With transition-state theory on HSE06-D3(BJ)//r2SCAN+rVV10, we obtain for the reaction [C7H8N]* + HfCl4 → Cl* + [C7H8N]HfCl3 at a full inhibitor layer of p-toluidine (bound by toluidine + OH* → C7H8N* + H2O; 4.2 per nm²) on OH-terminated amorphous HfO2 (6.7 OH nm⁻²) (1.19 nm² supercell, gas pressure 10 Pa) (remark: not checked against measurements; an unconfirmed saddle; one patch of a glass that a learned potential made; with estimated vibrations) a common logarithm of the net per-site reaction rate in s⁻¹ at 150 °C, competition from other reactions ignored of -10.4, a common logarithm of the net per-site reaction rate in s⁻¹ at 250 °C, competition from other reactions ignored of -8.7 and a common logarithm of the net per-site reaction rate in s⁻¹ at 350 °C, competition from other reactions ignored of -7.5.
Calculations on the reaction MoCl5 → MoCl4* + Cl* at a full inhibitor layer of benzoic acid (bound by PhCOOH → C7H5O2* + ½ H2; 5.6 per nm²), less one molecule per cell, on bare TiN(100) (1.78 nm² cell) with optB88-vdW//r2SCAN+rVV10 (remark: not checked against measurements) yield an adsorbed-product state energy with respect to the isolated reactants of -1.53 eV.
With optB88-vdW//r2SCAN+rVV10, we obtain for the reaction WF6 → WF5* + F* at a full inhibitor layer of acetylacetone (enol) (bound by Hacac → C5H7O2* + ½ H2; 2.7 per nm²) on bare W(110) (1.48 nm² cell) (remark: not checked against measurements; the inhibitors move aside, over an unknown barrier; the top may be a constrained point on the way into the layer) an E_TS relative to the separated reactants of 0.81 eV and a ΔE_TS = E_TS(with inhibitor) − E_TS(without inhibitor), best site on each surface of 2.46 eV.
Calculations on the reaction Ru(tmm)(CO)3 → Ru(tmm)(CO)2* + CO (Ru(tmm)(CO)3 = tricarbonyl(trimethylenemethane)ruthenium) at a full inhibitor layer of phenol (bound by phenol + OH* → C6H5O* + H2O; 4.1 per nm²), less one molecule per cell, on OH-terminated amorphous SiO2 (4.1 OH nm⁻²) (1.45 nm² supercell, gas pressure 10 Pa) with transition-state theory on ωB97M-V//r2SCAN+rVV10 (remark: not checked against measurements; a product has no bond to the surface, and might desorb; from a constrained structure, not a true saddle; one patch of a glass that a learned potential made; the constraint may raise the top; the slab has a lower form; with estimated vibrations) yield a common logarithm of the net per-site reaction rate in s⁻¹ at 150 °C, competition from other reactions ignored of -21.9, a common logarithm of the net per-site reaction rate in s⁻¹ at 250 °C, competition from other reactions ignored of -18.0 and a common logarithm of the net per-site reaction rate in s⁻¹ at 350 °C, competition from other reactions ignored of -15.4.
With r2SCAN+rVV10, we obtain for the reaction [C2H3O2]* + HfCp2Me2 → Me* + [C2H3O2]Hf(C5H5)2Me* (HfCp2Me2 = bis(cyclopentadienyl)dimethylhafnium) at a full inhibitor layer of acetic acid (bound by AcOH → C2H3O2* + ½ H2; 7.6 per nm²), less one molecule per cell, on Ru (0001), bare (simulation cell cross-section 1.57 nm²) (remark: an unconfirmed saddle) a transition-state Hf–O distance (reacting atoms) of 2.14 Å, a transition-state Hf–C distance (reacting atoms) of 2.89 Å and a transition-state C–Ru distance (reacting atoms) of 3.29 Å.